Computed values

Task: estimate the r2SCAN+U result for Ca₂MnNpO₆ [#148].
Answer: Mn-projected spin moment magnitude from a calculation with spin-orbit coupling 4.07 μB, Np-projected spin moment magnitude from a calculation with spin-orbit coupling 1.21 μB and total spin moment M_spin with spin–orbit coupling (SOC) 5.92 μB per formula unit

Q: What does r2SCAN meta-GGA give for CmTa₂O₇ [#12]?
A: The magnitude of the Cm spin magnetic moment with spin-orbit coupling is 5.80 μB and the total spin moment M_spin with spin–orbit coupling (SOC) is 5.83 μB per formula unit.

Task: estimate the r2SCAN meta-GGA result for PuPtHg [Cmcm].
Answer: Pu-projected spin moment magnitude from a calculation with spin-orbit coupling 4.64 μB

Task: estimate the r2SCAN+rVV10 result for Pu₃Sb [#221].
Answer: Pu-projected spin moment magnitude from a calculation with spin-orbit coupling 5.40 μB, Sb-projected spin moment magnitude from a calculation with spin-orbit coupling 0.17 μB and total spin moment M_spin with spin–orbit coupling (SOC) 17.85 μB per formula unit

Task: estimate the r2SCAN+U result for Ca₂IrMnO₆ [#14].
Answer: Mn-projected spin moment magnitude from a calculation with spin-orbit coupling 3.34 μB, Ir-projected spin moment magnitude from a calculation with spin-orbit coupling 0.68 μB, O-projected spin moment magnitude from a calculation with spin-orbit coupling 0.11 μB and total spin moment M_spin with spin–orbit coupling (SOC) 2.16 μB per formula unit

Q: What does r2SCAN+rVV10 give for GdBiBr6 [C2]?
A: The Gd-projected spin moment magnitude from a calculation with spin-orbit coupling is 6.95 μB and the total spin moment M_spin with spin–orbit coupling (SOC) is 6.98 μB per formula unit.

Task: estimate the r2SCAN+U result for Ce3NpO8 [R-3m].
Answer: Np-projected spin moment magnitude from a calculation with spin-orbit coupling 2.51 μB and total spin moment M_spin with spin–orbit coupling (SOC) 2.86 μB per formula unit

Task: estimate the r2SCAN+rVV10 result for Cs₂Cu₂NpTe₄ [#12].
Answer: Np-projected spin moment magnitude from a calculation with spin-orbit coupling 3.20 μB

Q: What does r2SCAN meta-GGA give for AgPuS₄Sc [#74]?
A: The Pu-projected spin moment magnitude from a calculation with spin-orbit coupling is 3.80 μB.

Q: What does r2SCAN meta-GGA give for CsPu(SO4)2 [P-1]?
A: The Pu-projected spin moment magnitude from a calculation with spin-orbit coupling is 4.30 μB and the total spin moment M_spin with spin–orbit coupling (SOC) is 4.85 μB per formula unit.

Q: What does r2SCAN meta-GGA give for CaZnIrO5 [C2/c]?
A: The Ir-projected spin moment magnitude from a calculation with spin-orbit coupling is 0.96 μB.

Task: estimate the r2SCAN+U result for F₆FrW [#15].
Answer: W-projected spin moment magnitude from a calculation with spin-orbit coupling 0.43 μB and total spin moment M_spin with spin–orbit coupling (SOC) 0.96 μB per formula unit